DFT results

| formula | symmetry | case | functional | remark | isotropic part of the zinc-67 hyperfine coupling [MHz] | b(⁶⁷Zn) (hyperfine convention A∥ = a + 2b) [MHz] |
|---|---|---|---|---|---|---|
| wurtzite ZnO | P6_3mc | Sn substituting for Zn adjacent to the Zn vacancy, charge +1, spin 1/2, about C1 symmetry, nucleus: Zn with 4 O at 1.93 to 2.00 Å, 2.0 Å from the atom with the most spin | HSE06 | the isotropic part lacks core polarization | -18.9 | -1.75 |